With ωB97X-D3(BJ), we obtain for gaseous FeI2(CO)4⁺ (doublet, rearranged, cation of: tetracarbonyldiiodoiron) a distance between the closest pair of iron and iodine atoms of 2.571 angstrom and a distance between the closest pair of iron and carbon atoms of 1.852 angstrom.